Calculated properties

c-Zr3N4 (I-43d) (carriers: electrons) was studied in PBEsol, with the gap widened to HSE06's, where its electronic part of the relative permittivity after widening the bandgap to that of HSE06 equals 10.8 and its static permittivity εs (HSE06-corrected band gap) equals 38.0. Pt2CuAl6 (P-3m1) was studied in r2SCAN meta-GGA, where its formation energy per atom equals -0.7 eV/atom. BaMgSnWO₆ (R3m) was studied in HSE06 hybrid DFT, where its calculated lowest direct bandgap equals 3.45 eV. Within r2SCAN+rVV10, LiPo₄Te₃ (Pm-3m) is found to have a density of 7.65 g/cm^3, a signed distance to the hull of all other phases (positive above) of 33 meV atom⁻¹, a cohesive energy of the solid of 2.55 eV/atom and a N(EF) of 0.42 per eV per atom. Bi6WO12 (R-3) (temperature: 300) was studied in r2SCAN+rVV10, where its lattice thermal conductivity along the most conductive direction at 300 K (BTE, r2SCAN) equals 2.49 W m-1 K-1, its isotropic average of the lattice thermal conductivity tensor at 300 K without isotopic disorder (phonon Boltzmann equation, r2SCAN meta-GGA) equals 1.96 W m-1 K-1, its 4ph scattering rate Γ_4ph normalised by the total rate for heat-carrying modes at 300 K (BTE with r2SCAN force constants) equals 13.1 %, its mean free path above which phonons carry half of the heat at 300 K (Boltzmann transport, r²SCAN) equals 14.3 nm, its κL along a at 300 K (BTE, r2SCAN) equals 1.69 W m-1 K-1 and its BTE-calculated b-direction phonon thermal conductivity κph at 300 K in r2SCAN equals 1.69 W m-1 K-1. Pd8O4BrCl7 (Pmm2) was studied in r2SCAN meta-GGA, where its density equals 5.13 g/cm^3, its signed distance to the hull of all other phases (positive above) equals 29 meV atom⁻¹ and its cohesive energy of the solid equals 3.32 eV/atom. Within r2SCAN+rVV10, CsInSb₃As (P1) is found to have a density of 5.03 g/cm^3, a signed distance to the hull of all other phases (positive above) of 33 meV atom⁻¹ and a cohesive energy of the solid of 2.79 eV/atom. Within Ziman's formula (on r2SCAN's electron-phonon coupling, with PBEsol's spin-orbit correction), MgIr₈Al₇ (Pm-3m) (spin-orbit: if heavy) is found to have a relative increase in electron-phonon resistivity with temperature at 300 K in r²SCAN (spin-orbit correction included, if any) of 0.405 % per K.